First-principles data

amorphous Ga-Zn oxide (Ga:Zn = 2:1), Zn atom (bonded to 3 O; 3.69 Å from the defect) at interstitial H (charge -1; as a hydroxyl; nearest metals Ga at 2.4 Å, Ga at 2.6 Å, Ga at 2.8 Å, Ga at 2.9 Å and Ga at 3.1 Å)
functional: LAK on r²SCAN geometries
remark: such values missed their lab check; a learned potential made the glass; metals trap two of the electrons
⁶⁷Zn quadrupole coupling constant (C_Q): 51.3 MHz

amorphous In-Ga-Zn oxide (In:Ga:Zn = 2:1:3), Zn atom (bonded to 4 O; 3.73 Å from the defect) (the lower in coupling of 2 such) at interstitial H (charge -1; as H on metal; nearest metals Ga at 1.6 Å, In at 1.9 Å, Zn at 2.7 Å, Zn at 3.0 Å and Ga at 3.2 Å)
functional: LAK on r²SCAN geometries
remark: such values missed their lab check; a learned potential made the glass; usually not the lowest form at this charge; the sign means little, as η is near 1
⁶⁷Zn quadrupole coupling constant (C_Q): -25.9 MHz

amorphous ternary oxide containing indium and zinc in a mole ratio of 1 to 5, Zn atom (bonded to 4 O at 1.98 to 2.02 Å) (the lower in coupling of 2 such), non-defective cell, melt-quench realization 5
functional: DFT (r2SCAN)
remark: such values missed their lab check; a learned potential made the glass
⁶⁷Zn quadrupole coupling constant (C_Q): -13.3 MHz
ηQ: 0.37

amorphous ternary oxide containing indium and zinc in a mole ratio of 5 to 1, Zn atom (bonded to 4 O at 1.89 to 2.09 Å), non-defective cell, melt-quench realization 6
functional: DFT (r2SCAN)
remark: such values missed their lab check; a learned potential made the glass
⁶⁷Zn quadrupole coupling constant (C_Q): -18.3 MHz
ηQ: 0.72

amorphous ternary oxide containing indium and zinc in a mole ratio of 1 to 3, Zn atom (bonded to 5 O; 3.37 Å from the defect) at an O vacancy holding one H (charge -1; as H on metal; the missing O was bonded to 3 In and 1 Zn; nearest metals In at 1.6 Å, In at 2.0 Å, Zn at 2.3 Å, In at 2.7 Å and In at 3.6 Å)
functional: LAK on r²SCAN geometries
remark: such values missed their lab check; a learned potential made the glass; it may ionize in a larger cell; metals trap two of the electrons, and in HSE06 such forms are almost never as stable as charge +1
⁶⁷Zn quadrupole coupling constant (C_Q): 22.6 MHz

amorphous ternary oxide containing gallium and zinc in a mole ratio of 1 to 5, Zn atom (bonded to 4 O at 1.91 to 1.99 Å), non-defective cell, melt-quench realization 7
functional: HSE06 on r²SCAN geometries
remark: such values missed their lab check; a learned potential made the glass
⁶⁷Zn quadrupole coupling constant (C_Q): 15.7 MHz

a-InGaZnO (In:Ga:Zn = 2:1:1), Zn atom (bonded to 4 O; 3.10 Å from the defect) at an O vacancy with one H 2.2 Å away (charge -1; as H on metal; the missing O was bonded to 1 In and 2 Ga; the metals nearest to the vacant site are Ga at 1.0 Å, Ga at 1.8 Å, In at 2.7 Å, In at 3.0 Å and Zn at 3.4 Å)
functional: LAK on r²SCAN geometries
remark: such values missed their lab check; a learned potential made the glass; metals trap two of the electrons, and in HSE06 such forms are almost never as stable as charge +1
⁶⁷Zn quadrupole coupling constant (C_Q): 37.3 MHz

amorphous In-Ga-Zn oxide (In:Ga:Zn = 1:1:4), Zn atom (bonded to 4 O; 3.56 Å from the defect) at an O vacancy with one H 2.9 Å away (charge -1; as H on metal; the missing O was bonded to 4 Zn; the metals nearest to the vacant site are Zn at 1.1 Å, Zn at 1.6 Å, Zn at 2.2 Å, Zn at 3.2 Å and Zn at 3.3 Å)
functional: LAK on r²SCAN geometries
remark: such values missed their lab check; a learned potential made the glass; metals trap two of the electrons, and in HSE06 such forms are almost never as stable as charge +1; includes a lasting rearrangement of the glass; the sign means little, as η is near 1
⁶⁷Zn quadrupole coupling constant (C_Q): -13.4 MHz

amorphous ternary oxide containing indium and zinc in a mole ratio of 2 to 1, Zn atom (bonded to 4 O; 3.72 Å from the defect) at interstitial H (charge -1; as H on metal; nearest metals Zn at 2.0 Å, In at 2.0 Å, Zn at 2.0 Å, Zn at 2.3 Å and Zn at 3.1 Å)
functional: LAK on r²SCAN geometries
remark: such values missed their lab check; a learned potential made the glass; it may ionize in a larger cell; usually not the lowest form at this charge
⁶⁷Zn quadrupole coupling constant (C_Q): 21.1 MHz

amorphous In-Zn oxide (In:Zn = 1:2), Zn atom (bonded to 4 O; 3.51 Å from the defect) at an O vacancy with two H 4.1 and 4.2 Å away (charge 0; as two H on metals; the missing O was bonded to 4 In; the metals nearest to the vacant site are In at 2.3 Å, In at 2.6 Å, In at 2.6 Å, In at 2.8 Å and Zn at 3.0 Å)
functional: LAK on r²SCAN geometries
remark: such values missed their lab check; a learned potential made the glass
⁶⁷Zn quadrupole coupling constant (C_Q): 33.0 MHz

amorphous ternary oxide containing gallium and zinc in a mole ratio of 1 to 2, Zn atom (bonded to 4 O; 3.21 Å from the defect) at an O vacancy (charge 0; the missing O was bonded to 1 Ga and 3 Zn; nearest metals Zn at 1.7 Å, Zn at 1.8 Å, Zn at 1.9 Å, Ga at 3.0 Å and Zn at 3.2 Å)
functional: HSE06 on r²SCAN geometries
remark: such values missed their lab check; a learned potential made the glass; includes a lasting rearrangement of the glass
⁶⁷Zn quadrupole coupling constant (C_Q): -33.6 MHz

a-InGaZnO (In:Ga:Zn = 1:3:6), Zn atom (bonded to 4 O; 3.46 Å from the defect) at an O vacancy holding one H (charge +1; as H on metal; the missing O was bonded to 2 Ga and 2 Zn; nearest metals Zn at 1.8 Å, Ga at 1.9 Å, Ga at 2.4 Å, Zn at 2.4 Å and Ga at 3.5 Å)
functional: LAK on r²SCAN geometries
remark: such values missed their lab check; a learned potential made the glass
⁶⁷Zn quadrupole coupling constant (C_Q): -14.8 MHz

amorphous In-Ga-Zn oxide (In:Ga:Zn = 5:1:6), Zn atom (bonded to 4 O at 1.92 to 2.03 Å), defect-free, quenched sample 5
functional: DFT (r2SCAN)
remark: such values missed their lab check; a learned potential made the glass
⁶⁷Zn quadrupole coupling constant (C_Q): 18.0 MHz
ηQ: 0.28

a-InGaZnO (In:Ga:Zn = 1:1:2), Zn atom (bonded to 4 O; 3.80 Å from the defect) at an O vacancy holding one H (charge -1; as H on metal; the missing O was bonded to 2 Ga and 1 Zn; nearest metals Ga at 1.5 Å, Ga at 1.7 Å, Zn at 2.1 Å, Zn at 3.2 Å and Zn at 3.4 Å)
functional: LAK on r²SCAN geometries
remark: such values missed their lab check; a learned potential made the glass; metals trap two of the electrons, and in HSE06 such forms are almost never as stable as charge +1
⁶⁷Zn quadrupole coupling constant (C_Q): -36.5 MHz

a-InGaZnO (In:Ga:Zn = 1:4:1), Zn atom (bonded to 5 O at 1.97 to 2.19 Å), non-defective cell, melt-quench realization 4
functional: HSE06 on r²SCAN geometries
remark: such values missed their lab check; a learned potential made the glass
⁶⁷Zn quadrupole coupling constant (C_Q): 20.8 MHz

a-InGaZnO (In:Ga:Zn = 2:3:1), Zn atom (bonded to 4 O at 1.86 to 2.05 Å), non-defective cell, melt-quench realization 5
functional: DFT (r2SCAN)
remark: such values missed their lab check; a learned potential made the glass
⁶⁷Zn quadrupole coupling constant (C_Q): 26.5 MHz
ηQ: 0.67

amorphous In-Ga-Zn oxide (In:Ga:Zn = 2:1:2), Zn atom (bonded to 4 O; 2.72 Å from the defect) at an O vacancy holding two H (charge +2; as one H on metal and a hydroxyl; the missing O was bonded to 1 In, 1 Ga and 1 Zn; nearest metals Ga at 1.7 Å, In at 2.3 Å, Zn at 2.4 Å, In at 3.3 Å and Zn at 3.4 Å)
functional: LAK on r²SCAN geometries
remark: such values missed their lab check; a learned potential made the glass
⁶⁷Zn quadrupole coupling constant (C_Q): 10.5 MHz

amorphous ternary oxide containing gallium and zinc in a mole ratio of 1 to 1, Zn atom (bonded to 3 O; to 4 O without the defect; 1.89 Å from the defect) at an O vacancy (charge 0; the missing O was bonded to 1 Ga and 3 Zn; nearest metals Zn at 1.6 Å, Zn at 1.6 Å, Zn at 1.9 Å, Ga at 2.2 Å and Ga at 3.2 Å)
functional: DFT (r2SCAN)
remark: such values missed their lab check; a learned potential made the glass
⁶⁷Zn quadrupole coupling constant (C_Q): 7.5 MHz
ηQ: 0.79

a-InGaZnO (In:Ga:Zn = 5:1:3), Zn atom (bonded to 4 O; 3.87 Å from the defect) at an O vacancy holding two H (charge +2; as one H on metal and a hydroxyl; the missing O was bonded to 2 In, 1 Ga and 1 Zn; nearest metals In at 2.2 Å, Zn at 2.2 Å, In at 2.3 Å, Ga at 2.3 Å and In at 3.4 Å)
functional: DFT (r2SCAN)
remark: such values missed their lab check; a learned potential made the glass
⁶⁷Zn quadrupole coupling constant (C_Q): 27.7 MHz
ηQ: 0.68

a-InGaZnO4, Zn atom (bonded to 4 O; 3.84 Å from the defect) at an O vacancy (charge +2; the missing O was bonded to 1 In, 1 Ga and 2 Zn; nearest metals Zn at 2.2 Å, Zn at 2.4 Å, Ga at 2.5 Å, In at 2.6 Å and Ga at 3.5 Å)
functional: HSE06 on r²SCAN geometries
remark: such values missed their lab check; a learned potential made the glass
⁶⁷Zn quadrupole coupling constant (C_Q): -22.0 MHz

a-InGaZnO (In:Ga:Zn = 3:1:1), Zn atom (bonded to 5 O at 1.98 to 2.13 Å), non-defective cell, melt-quench realization 8
functional: HSE06 on r²SCAN geometries
remark: such values missed their lab check; a learned potential made the glass
⁶⁷Zn quadrupole coupling constant (C_Q): 6.8 MHz

a-InGaZnO (In:Ga:Zn = 3:1:2), Zn atom (bonded to 4 O; 2.48 Å from the defect) at two interstitial H from a split H2 (charge 0; as one H on metal and a hydroxyl; the metals nearest to either H are Zn at 1.6 Å, Zn at 1.9 Å, Ga at 2.3 Å, Zn at 2.5 Å and In at 2.7 Å)
functional: HSE06 on r²SCAN geometries
remark: such values missed their lab check; a learned potential made the glass; includes a lasting rearrangement of the glass; the sign means little, as η is near 1
⁶⁷Zn quadrupole coupling constant (C_Q): -26.4 MHz

amorphous In-Ga-Zn oxide (In:Ga:Zn = 4:1:1), Zn atom (bonded to 5 O; 3.13 Å from the defect) at an O vacancy holding two H (charge +2; as one H on metal and a hydroxyl; the missing O was bonded to 4 In; nearest metals In at 2.1 Å, In at 2.3 Å, In at 2.5 Å, In at 2.6 Å and Ga at 3.3 Å)
functional: HSE06 on r²SCAN geometries
remark: such values missed their lab check; a learned potential made the glass
⁶⁷Zn quadrupole coupling constant (C_Q): -17.9 MHz

a-InGaZnO (In:Ga:Zn = 1:3:2), Zn atom (bonded to 4 O; 3.48 Å from the defect) at interstitial H (charge +1; as a hydroxyl; nearest metals Zn at 2.3 Å, Ga at 2.3 Å, Zn at 2.8 Å, Ga at 2.9 Å and Ga at 3.0 Å)
functional: HSE06 on r²SCAN geometries
remark: such values missed their lab check; a learned potential made the glass; includes a lasting rearrangement of the glass
⁶⁷Zn quadrupole coupling constant (C_Q): -26.6 MHz